Task: estimate the r²SCAN+D3(BJ)-ATM result for a neutral V$_\text{H}$ center (6-fold site) in H4 La2 Po1 (R$\bar{3}$m, #166) (supercell of 49 atoms).
Answer: total spin magnetic moment of the cell 1 μ_B and largest single-site spin moment (m$_{max}$) 0.057 μ_B

Q: What does PBEsol+D3 give for a neutral V$_\text{Te}$ center (next to 3 Au, 2 Ba and 1 La) in Au1 Ba1 La1 Te3 (P2$_{1}$/m, #11) (supercell of 24 atoms)?
A: The calculated widest band gap in the vicinity of the Fermi level is 0.574 eV and the calculated energy gap between occupied and unoccupied states is 0.574 eV.

Task: estimate the DFT (LDA) result for Rh3 Ru4(0001) (P6$_{3}$/m, #176) (10.7 Å slab).
Answer: D(E) averaged from about 0.2 eV below to about 0.2 eV above E$_{F}$ 1.353 states/eV per atom

Q: What does PBEsol+DMFT give for a Zn$_\text{Ni}$ center in hexagonal close-packed nickel (on 1 of 36 sublattice sites)?
A: The largest lasting magnetic moment of any d shell in the paramagnetic regime is 0.338 μ_B and the highest instantaneous on-site magnetic moment of the d electrons is 1.043 μ_B.

Q: What does DFT (r2SCAN) give for Ba4 Cu1 F4 Fe1 O4 (Cmmm, #65)?
A: The net magnetic moment μ is 0.2 μB/atom.

Task: estimate the hybrid DFT (HSE06) result for a neutral v$_\text{C}$ center in C1 N5 Ta5 V1 (P3m1, #156) (supercell of 48 atoms).
Answer: D(E) averaged from about 0.4 eV below to about 0.4 eV above E$_{F}$ 0.159 states/eV per atom

Task: estimate the DFT (r2SCAN) result for Ni1 Sc3 Zn2 (Cmmm, #65).
Answer: average volume per atom 17 Å³/atom

Q: What does DFT (r2SCAN) give for a neutral V$_\text{Ga}$ center (site 1 of 6) in As1 Ga6 N4 P1 (P3m1, #156) (supercell of 36 atoms)?
A: The mean outward relaxation of the nearest neighbours around the defect is 0.378 Å and the largest displacement magnitude among host-lattice atoms is 0.460 Å.

Q: What does DFT-PBEsol give for a neutral H$_\text{i}$ center in Ag14 Al1 Mg1 (Amm2, #38) (supercell of 32 atoms)?
A: The largest displacement magnitude among host-lattice atoms is 0.044 Å.

Q: What does DFT-PBEsol give for a neutral P vacancy in Ga3PSb2 (P3m1) (24-atom cell)?
A: The mean outward relaxation of the nearest neighbours around the defect is -0.525 Å and the largest displacement magnitude among host-lattice atoms is 1.969 Å.

Task: estimate the DFT (r2SCAN) result for a (100) film of RuCuAl4 (about 12 Å thick, with Ni for the outermost Al).
Answer: D(E) averaged from about 0.2 eV below to about 0.2 eV above E$_{F}$ 0.489 states/eV per atom

Q: What does vdW-DF2 give for RhNi3Ge4 (Pm)?
A: The D(E) averaged from about 0.4 eV below to about 0.4 eV above E$_{F}$ is 0.343 states/eV per atom.

Q: What does HSEsol give for Dy1 Fe1 Si1 (P4/nmm, #129)?
A: The D(E) averaged from about 0.4 eV below to about 0.4 eV above E$_{F}$ is 1.018 states/eV per atom, the spin polarisation of the electronic states near the Fermi level is -73.50 % and the largest single-site spin moment (m$_{max}$) is 4.803 μ_B.

Task: estimate the hybrid DFT (HSE06) result for a Zr$_\text{Sc}$ center (site 2 of 2) in In3 Mg1 Sc4 (Pmma, #51) (on 1 of 16 sublattice sites).
Answer: ΔE$_{sub}$ 0.4 eV

Q: What does PET-MAD-S 1.6 (machine-learned potential) give for a Cl$_\text{Se}$ center (next to 1 Hg and 3 Mg) in Hg1 Mg1 Se2 (Pmn2$_{1}$, #31) (on 1 of 16 sublattice sites)?
A: The ΔE$_{sub}$ is -0.6 eV.

Task: estimate the AM05 result for Co5 Fe3 (I4/mmm, #139).
Answer: D(E) averaged from about 0.4 eV below to about 0.4 eV above E$_{F}$ 1.296 states/eV per atom, spin polarisation of the electronic states near the Fermi level -31.74 % and largest single-site spin moment (m$_{max}$) 2.499 μ_B

Task: estimate the DFT (LDA) result for Hf1 Ir1 Mn1 Rh1(110) (F$\bar{4}$3m, #216) (6.6 Å slab) (remark: doubtful).
Answer: spin polarisation of the electronic states near the Fermi level 24.46 %

Task: estimate the DFT (r2SCAN) result for a neutral Mo$_\text{Zn}$ center in Mo1 Pd6 Zn1 (P4/mmm, #123) (supercell of 32 atoms).
Answer: mean outward relaxation of the nearest neighbours around the defect -0.026 Å and largest displacement magnitude among host-lattice atoms 0.043 Å

Task: estimate the DFT (r2SCAN) result for Ag7 In1 Sn2 (C2/m, #12).
Answer: formation enthalpy 0.0 eV per atom

Q: What does SevenNet-0 (machine-learned potential) give for Co6 Ge3 Mn2 V1 (Immm, #71)?
A: The average volume per atom is 12 Å³/atom.

Task: estimate the DFT (r2SCAN) result for Al1 Ga2 Mg3 (Ibam, #72).
Answer: unit cell dimension a 5.734 Å, unit cell dimension b 14.07 Å, c-axis length 5.834 Å, mass density 3.377 g/cm^3, average distance from each atom to its closest neighbor 2.713 Å and minimum nearest-neighbour distance 2.677 Å

Task: estimate the PET-OMat-S (machine-learned potential) result for H1 K1 Se3(001) (P$\bar{1}$, #2) (6.3 Å slab).
Answer: specific surface energy 0.1 J/m2

Q: What does DFT (r2SCAN) give for a neutral V$_\text{Sb}$ center (4-fold site) in Pd4 Sb3 Sn1 Sr2 (P$\bar{4}$m2, #115) (supercell of 30 atoms)?
A: The D(E) averaged from about 0.4 eV below to about 0.4 eV above E$_{F}$ is 0.484 states/eV per atom.

Q: What does HSE06+D3 give for a 2D form of Hf2 Se8 Ti1 Zr1 (P2, #3) (2-layer stack)?
A: The electron affinity is 5.1 eV.